H₂ on the rutile SnO₂ (110) surface, bare, non-dissociative adsorption, θ = 0.78 nm⁻²; RPBE-D3//r2SCAN+rVV10 (remark: depends on the slab's thickness; at best metastable, as a reacted form is lower in r2SCAN+rVV10); adsorption energy (negative if bound): -0.13 eV
amorphous SiO₂ bearing 4.1 OH groups per square nanometer, Ru atom (bonded to 2 O of the surface) of the adsorbed product of the step O-H* + O-Ru(C5H5)* → (O)2Ru* + CpH (earlier: RuCp2 binds at O-H and loses Cp as CpH), areal coverage of 0.69 per square nanometer; r2SCAN ΔSCF on r2SCAN+rVV10 geometries (remark: its lab check passed, but had no case like this; one small patch, and a learned potential made the glass; the surface is metastable, as it has a lower form; its calibration, in a metal, may not carry over; the product may have lower forms; less sure, as electrons probably drifted into a level that the hole pulls down; about the mean of a spin-split line; functionals disagree widely; less sure for a transition metal in a compound); core-level Ru 3d5/2 binding energy (from the vacuum level of the adsorbate-free surface, calibrated to one measured line): 289.23 eV
Si(100)-(2×1), with one Cl on each dimer atom, etch step (*Ge)(*Si)(*SiCl)SiCl + Cl(g) → (*Si)(*SiCl)SiCl2 + *Ge• (Cl• breaking the Si-Ge back bond, from the Si side; Ge in place of one of the site's Si neighbours), 1.18 nm² cell; RPBE//r2SCAN+rVV10 (remark: r2SCAN+rVV10 missed its lab check on barriers; its electronic state is in doubt; other bonds change too; semilocal DFT tends to lower or remove radicals' barriers; the etchant has already bound at the start; the path was followed in a higher electronic state; the saddle may be that of another motion); activation barrier (from the adsorbed state): 0.33 eV; overall barrier (largest rise from any state to a later one): 0.33 eV
monoclinic ZrO2 (P21/c), Sn on Zr's site, charge -1, spin 1/2, about C1 symmetry, nucleus: O with 3 Zr at 2.11 to 2.23 Å and 1 Sn at 2.37 Å, 2.37 Å from the atom with the most spin; DD-PBE0 on HSE06 geometries (remark: this charge is never the stable one); isotropic ¹⁷O hyperfine coupling a: -53.5 MHz; axial ¹⁷O hyperfine coupling b (A∥ = a + 2b): -5.06 MHz; quadrupole coupling eQVzz/h of ¹⁷O: -1.58 MHz; net spin on the atom (in its Voronoi cell): 0.050 electrons
(111)-oriented germanium in which every top surface atom carries one H atom, etch step (*Ge)SiH(OH)2 + H2O(g) → *GeH + SiH(OH)3(g) (H2O breaking the last Si-Ge back bond), simulation box with 1.25 nm² in-plane area; r2SCAN+rVV10 (remark: this method missed its lab check on barriers); activation barrier (from the adsorbed state): 1.08 eV; transition-state energy (relative to the separated reactants): 0.63 eV; reverse barrier (from the adsorbed products): 1.63 eV
hydroxylated α-Al2O3(0001), with 15.3 bridging OH per nm², band of the antisymmetric deformation of CH3 bonded to Si (mixed with the antisymmetric deformation of CH3 bonded to N; 4 modes per cell) at the reacting site before the step O-H* + O-SiMe2(NMe2)* → (O)2SiMe2* + HNMe2 (earlier: SiMe2(NMe2)2 binds at O-H and loses NMe2 as HNMe2), 1.4 nm² cell; DFT (PBEsol) (remark: not checked against measurements; rough, from few k-points); infrared intensity (per cell, summed over both in-plane directions): 13 km/mol
In-doped wurtzite CdS (P6₃mc) with 6.25% of the Cd sites replaced by In (1.2×10²¹ cm⁻³), ordered neutral dopants, r2SCAN+rVV10 lattice parameters of the pristine host, spin-orbit coupling neglected; r2SCAN meta-GGA (remark: the same calculation in HSE06 missed its lab check); rise of the absorption edge (undoped host with as many electrons in rigid bands): 1.576 eV; optical effective mass (undoped host with as many electrons in rigid bands): 0.508 m_e; unscreened plasma energy (undoped host with as many electrons in rigid bands): 1.84 eV
fluorinated anatase TiO₂(101) with 5.2 terminal and 5.2 bridging F per nm², after replacement of 1.7 O per nm² by 2 F each, periodic surface cell, 1.16 nm² in area; r2SCAN+rVV10 (remark: a rebuilt layer, which a real surface needn't reach); shift of the vacuum level from the unmodified surface (against the potential deep in the slab): 0.09 eV
H-terminated 4H-SiC(000-1) (one H per top C atom) after adsorption of 6.1 HCl per nm², removal of one surface atom as CCl4(g), periodic surface cell, 0.98 nm² in area; rev-vdW-DF2//r2SCAN+rVV10 (remark: not checked against measurements; a rebuilt layer, which a real surface needn't reach; an upper bound; on the hexagonally stacked one of this polytype's two terraces); removal energy (at the easiest site found, with any ligands taken from the surface): 9.76 eV
clean AlN(10-10), Cl atom (bonded to 2 Al of the surface) of reacted Si2Cl6 (split into Cl4Si2 (on Al and N) and 2 × Cl (on Al)), areal coverage of 1.08 per square nanometer; HSE06 ΔSCF on r2SCAN+rVV10 geometries (remark: not checked against measurements; other products may be lower); core-level Cl 2p3/2 binding-energy shift (relative to Cl bonded to Si in gaseous Si2Cl6): -2.07 eV
reaction Rh(cod)(Cp)* → Rh(Cp)* + cod* on Rh(111) precovered with 7.6 CO per nm², 1.57 nm² cell, cod: 1,5-cyclooctadiene; optB88-vdW//rev-vdW-DF2 (remark: the same calculation in rev-vdW-DF2 missed its lab check on clean surfaces' barriers; the barrier may be too high, as the path starts above the reactants' lowest state; DFT didn't follow the whole path; the clean surface's value is doubtful); energy of the transition state less that on the clean surface, both relative to the gas: -0.44 eV
cubic GaAs, Moᵢ, total spin moment of 1 μB in the +1 charge state and 0 μB in the 0 charge state; HISS; mass-weighted displacement ΔQ between the charge states (+1/0): 2.40 amu^½ Å; largest displacement of an atom between the charge states (+1/0): 0.14 Å
tetragonal NbAl₃ (No. 139), Ru diffusion via vacancies, initial configuration Ru on Al site plus V(Al), ground-state pair has Ru shifted to the Nb site; r2SCAN meta-GGA (remark: not checked against measurements; the host rearranges differently round the pair and the lone vacancy); solute-vacancy binding energy (positive if they attract): 0.04 eV
amorphous In-Ga-Zn oxide (In:Ga:Zn = 5:1:6), In atom (with a share of the trapped electrons; neighbours O at 2.20, 2.20, 2.21 and 2.60 Å; nearest metal In at 3.06 Å; 1.67 Å from the defect) at an O vacancy (charge 0; the missing O was bonded to 2 In and 2 Zn; nearest metals In at 1.7 Å, Zn at 1.7 Å, In at 2.4 Å, Zn at 2.7 Å and Zn at 3.1 Å); r2SCAN meta-GGA (remark: not checked against measurements; a learned potential made the glass; with the core hole its sign may differ); initial-state In 1s binding-energy shift (relative to its element's mean in the defect-free film): 0.32 eV; initial-state In 1s binding-energy shift (relative to the same atom without the defect): 0.42 eV
process H₂O₂ + GeF(OH)(GeH₃)₂ → H₂O + GeF(OH)(GeH₃)(OGeH₃) in the aqueous phase, 1 molar in pure water, molecules treated as undissociated, explicit solvent omitted; ωB97M-V/C-PCM//B3LYP-D4 (remark: checked against only a few measurements); Gibbs energy of reaction at 25 °C: -371.4 kJ/mol
the reaction CH3CH2CH2CH* → CH3CH2CH2C* + H* on Al/Cu-terminated η2-CuAl(001) (axes b < c < a); rev-vdW-DF2 (remark: this method missed its lab check); activation barrier from the adsorbed reactant: 1.63 eV
cubic Sc₂O₃, N_O-Zr_Sc complex, charge -2, C1 symmetry, local vibrational mode: the only one; r2SCAN meta-GGA (remark: may lie within the host's longitudinal optical band); share of the mode's kinetic energy (on the defect's N): 0.30; share of the mode's kinetic energy (on a nearby O): 0.12; angle of the motion from a ⟨100⟩ direction (for the defect's N): 19 degrees
cation-deficient wurtzite Zn₀.₆₇Mg₀.₃₃O with 4.17% of cation sites vacant to compensate Sn on 4.17% of cation sites, cell relaxed to zero stress, single Zn₂₈Mg₁₆Sn₂O₄₈ SQS, lowest-energy polarization inversion path found with no imposed uniformity, 48 f.u.; r2SCAN+rVV10 (remark: not checked against measurements); switching barrier: 13.2 meV per formula unit
t-HfO₂ (001) slab in vacuum (P42/nmc, 6 cation layers), top and bottom surfaces each with 4 H₂O added per 25 Å², Miller indices of the 3.6 × 3.6 × 5.2 Å cell; one-shot HSE06 on r2SCAN+rVV10 orbitals and geometries (remark: not checked against measurements; the bare film is only metastable; it may have no barrier to the lower form; some molecules are loosely bound and turn easily; sensitive to the arrangement of H; only metastable); change in ionisation energy from the bare film (from the bulk band edge, mean of both faces): -0.77 eV
bare, unpassivated NiSi(010) (space group No. 62, Pnma setting, b shortest), C atom (bonded to 3 C and Ru) of intact adsorbed Ru(EtCp)2, areal coverage of 0.44 per square nanometer; RPBE ΔSCF on r2SCAN+rVV10 geometries (remark: not checked against measurements; the thin slab distorts; the surface is metastable, as it has a lower form; partly dissociated, with a bond stretched by over 18%); core-level C 1s binding-energy shift (relative to C bonded to 3 C and Ru in gaseous Ru(EtCp)2, after adding the adsorbate-free surface's work function): -0.61 eV
clean RuO₂(110) surface, ordered monolayer of the thiol C6H6S (R-SH → RS* + H*, R = phenyl, H* on a surface anion), molecular coverage 2.55 nm⁻², 1 per periodic cell; rev-vdW-DF2 (remark: r2SCAN+rVV10's magnetism here may be an artefact; without spin, though the layer may be magnetic); mean number of bonds to the surface: 1 per molecule; bond length from the molecule's S to the surface's Ru: 2.28 Å
HCOOH* → COOH* + H* on Ru(10-15) with 0.6 p-cymene molecules per nm² preadsorbed, 1.69 nm² cell, cymene: p-cymene; harmonic transition-state theory on rev-vdW-DF2 (remark: this method missed its lab check on clean surfaces' barriers; an adsorbed state may be short-lived; the search may have missed a lower arrangement of the layer); log10 of the forward rate constant in s⁻¹ (200 °C): 9.9; log10 of the forward rate constant in s⁻¹ (300 °C): 10.5; log10 of the forward rate constant in s⁻¹ (400 °C): 11.0
aqueous oxidation of the Si-Si bond of Si(OH)3-SiH2CH3 (a cluster model of carbon-doped silicon) by H2O2, explicit solvation by 3 extra waters, 1 molar etchant, oxidation in more than one elementary step; ωB97M-V/SMD//B3LYP-D4 (remark: this method missed its lab check); gas-phase electronic part of the Gibbs energy barrier at 25 °C: -6.3 kJ/mol; continuum solvation part of the Gibbs energy barrier at 25 °C: 51.4 kJ/mol; zero-point part of the Gibbs energy barrier at 25 °C: 5.0 kJ/mol; thermal enthalpy part of the Gibbs energy barrier at 25 °C: -2.4 kJ/mol; entropic (-TΔS) part of the Gibbs energy barrier at 25 °C: 57.1 kJ/mol
zinc blende GaP (F-43m), technetium at the gallium position, charge -1, spin 1/2, about C3v symmetry, nucleus: P with 1 Tc at 2.33 Å and 3 Ga at 2.34 Å, 2.33 Å from the atom with the most spin; DD-PBE0 on HSE06 geometries (remark: the isotropic part lacks core polarization); isotropic ³¹P hyperfine coupling a: 37.7 MHz; axial ³¹P hyperfine coupling b (A∥ = a + 2b): 16.1 MHz
cubic Mg₃CdTe₄ (No. 215), Siᵢ, ordered alloy; r2SCAN+rVV10 (remark: the spin is unsure; a lower state may be missing); unpaired electrons (charge +2): 0.0; unpaired electrons (charge +1): 1; unpaired electrons (charge 0): 0.0; unpaired electrons (charge -1): 1; unpaired electrons (charge -2): 0.0; local moment on the Si atom (charge +1, in its PAW sphere): 0.16 μB
wurtzite ZnO, V_Zn, charge state -2; r2SCAN + T-matrix (remark: not checked against measurements; the defect's scattering is probably a little low; a charged defect's resonance can depend on the cell's size; a lower structure may have been missed; this charge state may not be the stable one; rough, as an atom is too loosely held to be harmonic); lowest resonant phonon-scattering frequency (sharp or broad, from the scattering phase shifts): 1.5 THz
gas-phase ion-pair formation e⁻ + W(NtBu)(NMe2) → W(NtBu)⁻ + NMe2⁺ (rearranged) + e⁻; ωB97M-V//ωB97X-D3(BJ) (remark: not checked against measurements; a ground state's spin is unsure); thermochemical threshold energy at 0 K: 8.52 eV
otherwise unpassivated InSb(110) surface, reaction PH3(g) + CH3* → PH2* + CH4(g) (exchange with a surface group; the molecule's H atom bonds to the surface group's C atom, and the rest of the molecule stays on the surface) at a surface In atom, H on an adjacent Sb, 1.80 nm² surface cell; transition-state theory on rev-vdW-DF2//r2SCAN+rVV10 (remark: not checked against measurements); log10 of the rate of crossing the barrier in s⁻¹ (from the gas at 1 Torr, per free site, 300 °C): -3.1; log10 of the rate of crossing the barrier in s⁻¹ (from the gas at 1 Torr, per free site, 400 °C): -2.3; log10 of the rate of crossing the barrier in s⁻¹ (from the gas at 1 Torr, per free site, 500 °C): -1.8; log10 of the rate constant of crossing the barrier in s⁻¹ (from the adsorbed state, 300 °C): 2.6; log10 of the rate constant of crossing the barrier in s⁻¹ (from the adsorbed state, 400 °C): 3.9; log10 of the rate constant of crossing the barrier in s⁻¹ (from the adsorbed state, 500 °C): 4.9
Cl-covered GaN(0001) having three Cl atoms for each four uppermost Ga, top Ga atom (originally bonded to 3 N and 2 Cl) carrying 1 SCH3 (the surface has 1 Cl fewer), periodic surface cell, 1.05 nm² in area; r2SCAN+rVV10 (remark: the polar slab has an unscreened field); Bader charge of the Ga atom: 1.61 e; total Bader charge of the ligands: -0.35 e; outward displacement of the Ga atom: -0.01 Å; length of the Ga atom's shortest bond to the surface: 1.95 Å; number of the Ga atom's remaining bonds to the surface: 3
cubic ScAl (No. 221), Sn in solid solution, element-rich limits at μi = μi(pure element) or where a vacancy formation energy reaches zero, other compounds neglected; PBEsol on r2SCAN geometries (remark: the same calculation in r2SCAN missed its lab check; may not be converged with the cell's size; this route is in doubt); equilibrium activation energy of diffusion by Sc vacancies, from its most stable site (Sc-rich): 4.60 eV; equilibrium activation energy of diffusion by Sc vacancies, from its most stable site (Al-rich): 1.80 eV
SiH2Cl adsorbed on Si-terminated NbSi2(10-12) precovered with 16.9 Nb per nm², 1.53 nm² cell; rev-vdW-DF2 (remark: the surface itself rearranges; the layer rearranges into a lower form than its reference; an adsorbed state may be short-lived; the layer is metastable); net Bader charge on the adsorbate: -0.80 e; work function change on adsorption: 0.24 eV; highest harmonic wavenumber of the adsorbate: 2098 cm-1
HfZrO₄ (No. 7), Al_Zr-N_O complex, polar orthorhombic phase, Hf and Zr in alternate (001) planes, charge -1, spin 1/2, on the O site with 1 Hf and 2 Zr at a mean 2.11 Å, about C1 symmetry, nucleus: O with 2 Hf at 2.05 to 2.12 Å and 1 Zr at 2.16 Å, 2.88 Å from the atom with the most spin; HSE06 hybrid DFT; principal ¹⁷O hyperfine value (smallest in size): -4.25 MHz; principal ¹⁷O hyperfine value (middle in size): -4.34 MHz; principal ¹⁷O hyperfine value (largest in size): -14.2 MHz; core-polarization part of the isotropic ¹⁷O hyperfine coupling: 2.48 MHz